[r2SCAN] W-for-Si substitution at the (131) twin interface in TiSi2 with the C54 structure, substituting for Si 3.2 Å from the boundary plane, one solute atom per 0.73 nm², with a the shortest axis and c the longest (remark: not checked against measurements): segregation energy from a substitutional site in bulk TiSi2 (negative if bound) = -0.26 eV